Compound & Space group & Method & Remark & net spin moment [Bohr magnetons per atom] \\
\hline
TaW₄S & P4/nmm & r2SCAN+rVV10 & - & 0.0 \\
LiAgTe & P4/nmm & r2SCAN+rVV10 & - & 0.0 \\
Si₄BC₄S & P3m1 & r2SCAN+rVV10 & - & 0.0 \\
Li₂HfO₃ & C2/c & PBE & - & 0.0 \\
YRhIrSi₂ & P4/nmm & PBE & - & 0.0 \\
NbBO4 & I41/a & PBE & - & 0.0 \\
Li₂Mo₃F₁₂ & P2₁/c & r2SCAN+U & - & 0.0 \\
PbV₃O₆(PO₄) & P2₁/c & r2SCAN+U & the magnetic order is undecided & 0.1 \\